* NiRh6Ir (C2/m, no. 12): r²SCAN Vzz(Ni) 1.35 ×10²¹ V/m², EFG asymmetry parameter η at the Ni site 0.43, Ni quadrupolar coupling constant CQ (absolute value) 5.29 MHz, highest pure quadrupole resonance frequency of nickel 2.73 MHz
* Ba3RhSn3 (C2/m, no. 12): r²SCAN Vzz(Rh) 6.41 ×10²¹ V/m², EFG asymmetry parameter η at the Rh site 0.14
* Sr5Cu2N4 (P4/ncc, no. 130): r²SCAN Vzz(Cu) -12.8 ×10²¹ V/m², EFG asymmetry parameter η at the Cu site 0.08, Cu quadrupolar coupling constant CQ (absolute value) 68.2 MHz, highest pure quadrupole resonance frequency of copper 34.1 MHz, Vzz(N) -2.18 ×10²¹ V/m², EFG asymmetry parameter η at the N site 0.43
* K2PdCl4 (P4/mmm, no. 123): r²SCAN+rVV10 Vzz(K) 0.36 ×10²¹ V/m², EFG asymmetry parameter η at the K site 0.60, K quadrupolar coupling constant CQ (absolute value) 0.522 MHz, highest pure quadrupole resonance frequency of potassium 0.276 MHz, Vzz(Cl) 17.5 ×10²¹ V/m², EFG asymmetry parameter η at the Cl site 0.10